Calculated properties

Formula	Symmetry	System	Method	Net spin on all the Ga atoms [electrons]	Net spin on all the Li atoms [electrons]	Net spin on all the Mn atoms [electrons]	Net spin on all the N atoms [electrons]
wurtzite GaN	P63mc	Li on Ga's site next to Mn on Ga's site, charge -2, spin 2, about Cs symmetry	r²SCAN on HSE06 geometries	0.13	0.00	3.75	0.12